DD-PBE0 on HSE06 geometries run on wurtzite zinc oxide, Cu(Zn)–F(O) center, charge +1, spin 1/2, about Cs symmetry, nucleus: Cu with 3 O at 1.87 to 1.90 Å, part of the defect and with the most spin (remark: transition-metal guests' couplings missed their lab check; much of the isotropic part may be the PAW potential's error; the orbital term is left out, and may be large) finished: Fermi contact contribution to the ⁶³Cu hyperfine coupling = -239 MHz
PBEsol on HSE06 geometries run on alpha-quartz silica (space group P3_221), N(O)–Cu(i) center, charge -1, spin 1/2, about C1 symmetry, nucleus: Cu with 1 N at 1.90 Å, 1 Si at 2.31 Å and 1 O at 2.36 Å, part of the defect and with the most spin (remark: transition-metal guests' couplings missed their lab check; this charge is never the stable one) finished: Fermi contact contribution to the ⁶³Cu hyperfine coupling = 2365 MHz, ⁶³Cu anisotropic hyperfine constant b (A∥ = a + 2b) = 42.4 MHz
r²SCAN on HSE06 geometries run on baddeleyite-type hafnium oxide, Cu(Hf) center, charge -1, spin 1, about C1 symmetry, nucleus: Cu with 6 O at 1.92 to 2.31 Å, part of the defect and with the most spin (remark: transition-metal guests' couplings missed their lab check; the ground state is unsure; much of the isotropic part may be the PAW potential's error; the orbital term is left out, and may be large) finished: Fermi contact contribution to the ⁶³Cu hyperfine coupling = -245 MHz
DD-PBE0 on HSE06 geometries run on sinoite (disilicon dinitride oxide), Cu(Si) center, charge -2, spin 1/2, about C1 symmetry, nucleus: Cu with 1 O at 1.85 Å and 3 N at 1.89 to 2.02 Å, part of the defect and with the most spin (remark: transition-metal guests' couplings missed their lab check; much of the isotropic part may be the PAW potential's error; the orbital term is left out, and may be large) finished: Fermi contact contribution to the ⁶³Cu hyperfine coupling = -150 MHz
HSE06 run on silicon-I, Zn(Si)–Cu(i) center, charge +1, spin 1, about C3v symmetry, nucleus: Cu with 1 Zn at 2.34 Å and 6 Si at 2.55 to 2.58 Å, part of the defect, 2.58 Å from the atom with the most spin (remark: transition-metal guests' couplings missed their lab check; the ground state is unsure; probably depends on the cell's size; much of the isotropic part may be the PAW potential's error; the orbital term is left out, and may be large) finished: Fermi contact contribution to the ⁶³Cu hyperfine coupling = -82.9 MHz
DD-PBE0 on HSE06 geometries run on corundum (alumina), Cu(Al) center, charge 0, spin 1, about C3 symmetry, nucleus: Cu with 6 O at 1.93 to 2.00 Å, part of the defect and with the most spin (remark: transition-metal guests' couplings missed their lab check; much of the isotropic part may be the PAW potential's error; the orbital term is left out, and may be large) finished: Fermi contact contribution to the ⁶³Cu hyperfine coupling = -317 MHz
r²SCAN on HSE06 geometries run on wurtzite gallium nitride (space group P6_3mc), Cu(Ga) center, charge -1, spin 1/2, about Cs symmetry, nucleus: Cu with 4 N at 1.96 to 2.05 Å, part of the defect and with the most spin (remark: transition-metal guests' couplings missed their lab check; much of the isotropic part may be the PAW potential's error; the orbital term is left out, and may be large) finished: Fermi contact contribution to the ⁶³Cu hyperfine coupling = -180 MHz
r²SCAN on HSE06 geometries run on HZO (HfZrO4) (space group Pc), Cu(Hf) center, polar orthorhombic phase, Hf and Zr in alternate (001) planes, charge -2, spin 1/2, about C1 symmetry, nucleus: Cu with 5 O at 1.99 to 2.21 Å, part of the defect and with the most spin (remark: transition-metal guests' couplings missed their lab check; much of the isotropic part may be the PAW potential's error; the orbital term is left out, and may be large) finished: Fermi contact contribution to the ⁶³Cu hyperfine coupling = -266 MHz
HSE06 run on rutile titanium dioxide (space group P4_2/mnm), Cu(Ti) center, charge -2, spin 1/2, about C2h symmetry, nucleus: Cu with 6 O at 1.97 to 2.10 Å, part of the defect and with the most spin (remark: transition-metal guests' couplings missed their lab check; much of the isotropic part may be the PAW potential's error; the orbital term is left out, and may be large) finished: Fermi contact contribution to the ⁶³Cu hyperfine coupling = -208 MHz
PBEsol on HSE06 geometries run on diamond (carbon), Cu(C) center, charge +1, spin 1, about C3v symmetry, nucleus: Cu with 7 C at 1.79 to 2.48 Å, part of the defect and with the most spin (remark: transition-metal guests' couplings missed their lab check; much of the isotropic part may be the PAW potential's error; the orbital term is left out, and may be large) finished: Fermi contact contribution to the ⁶³Cu hyperfine coupling = -41.6 MHz
PBEsol on HSE06 geometries run on beta-Ga2O3 (space group C2/m), Cu on Ga's site, charge +1, spin 3/2, on the Ga site with 6 O at a mean 2.00 Å, about Cs symmetry, nucleus: Cu with 6 O at 1.94 to 2.03 Å, part of the defect and with the most spin (remark: transition-metal guests' couplings missed their lab check; not a gapped ground state in this method; much of the isotropic part may be the PAW potential's error; the orbital term is left out, and may be large) finished: Fermi contact contribution to the ⁶³Cu hyperfine coupling = -130 MHz
PBEsol on HSE06 geometries run on tetragonal SrTiO3 (space group I4/mcm), Cu on Ti's site, charge -2, spin 1/2, about C1 symmetry, nucleus: Cu with 6 O at 1.98 to 2.11 Å, part of the defect and with the most spin (remark: transition-metal guests' couplings missed their lab check; much of the isotropic part may be the PAW potential's error; some of the distortion may be the host's own; the orbital term is left out, and may be large) finished: Fermi contact contribution to the ⁶³Cu hyperfine coupling = -170 MHz
HSE06 run on bixbyite indium oxide (space group Ia-3), Cu(In) center, charge -1, spin 1/2, on the In site with 6 O at a mean 2.19 Å, about C2 symmetry, nucleus: Cu with 4 O at 1.99 to 2.17 Å, part of the defect and with the most spin (remark: transition-metal guests' couplings missed their lab check; much of the isotropic part may be the PAW potential's error; the orbital term is left out, and may be large) finished: Fermi contact contribution to the ⁶³Cu hyperfine coupling = -307 MHz
r²SCAN on HSE06 geometries run on 4H-SiC (space group P63mc), Cu on Si's site, 4H polytype, charge -2, spin 1/2, on the hexagonal site of Si, about Cs symmetry, nucleus: Cu with 4 C at 2.01 to 2.05 Å, part of the defect and with the most spin (remark: transition-metal guests' couplings missed their lab check; much of the isotropic part may be the PAW potential's error; the orbital term is left out, and may be large) finished: Fermi contact contribution to the ⁶³Cu hyperfine coupling = -114 MHz